crystal	symmetry	case	functional	remark	A_iso(²⁹Si) [MHz]	²⁹Si anisotropic HFCC A_aniso (A∥ = A_iso + 2A_aniso) [MHz]
diamond cubic Si	#227	carbon in an interstitial position (C_i), charge +1, spin 1/2, about C2v symmetry, nucleus: Si with 4 Si at 2.34 to 2.36 Å, 5.32 Å from the atom with the most spin, mean of 4 alike	DD-PBE0 on HSE06 geometries	the isotropic part lacks core polarization	-7.43	-1.42